cubic Co4WTi [F-43m] / PET-OMat-S (machine-learned potential) / E_form -0.1 eV per atom
hexagonal MnB2 [P6/mmm], -1.5% biaxial strain in the (0001) plane / SevenNet-l3i5 (machine-learned potential) / strain-induced change in total energy 4.996 meV atom⁻¹ / average in-plane stress (tensile positive) -7.375 GPa